## cubic InCu₄Mg [F4̄3m], lattice fixed to that of YCu₄In
rMS-RPBEl results
density of states within about 0.2 eV of the Fermi level: 0.473 states/eV per atom

## trigonal PtTiS₂Te₂ [P3m1]
LDA results
density of states within about 0.2 eV of the Fermi level: 0.794 states/eV per atom
spin polarisation near the Fermi level: 21.04 %
largest spin moment on one atom: 0.183 μB